DFT results

Calculations on a surface Zr atom (bonded to 6 O; 1.4 Å below the adsorbate-free surface's top heavy atom) beside intact adsorbed SiMe3(NMe2) on OH-terminated m-ZrO2(-111) (4.5 bridging OH nm⁻²) (coverage 0.75 per nm²) with r2SCAN ΔSCF on r2SCAN+rVV10 geometries (remark: its lab check passed, but had no case like this; a bond of the surface opens; less sure for a transition metal in a compound) yield a zirconium 3d5/2 core-electron binding energy shift (ΔCEBE) from the same level in the substrate of 0.28 eV, an initial-state contribution to the substrate-referenced zirconium 3d5/2 binding-energy shift of 0.22 eV and a relaxation contribution to the Zr 3d5/2 chemical shift with respect to the substrate peak of 0.06 eV.